Calculated properties

SrMo2O4 in P4/mmm, no. 123
functional: r²SCAN+rVV10
calculated band gap: 0.0 eV

Mo3Mn in P4/mmm, no. 123
functional: DFT-r2SCAN
volume: 15 Å³ per atom